Calculated properties

Calculations on MgAg2SiSe4 in I-42m, #121 with PBEsol yield a theoretical band gap of 0.71 eV. Calculations on InGaAl2Sb4 in Amm2, #38 with PBEsol (remark: without LO-TO splitting) yield a highest zone-center phonon of 317 cm⁻¹. With LDA, we obtain for HfZrTiTe3S3 in P1 a density of states within about 0.4 eV of the Fermi level of 0.338 states/eV per atom. Calculations on Al8In in I4/mmm, #139 with LAK yield a theoretical band gap of 0.00 eV.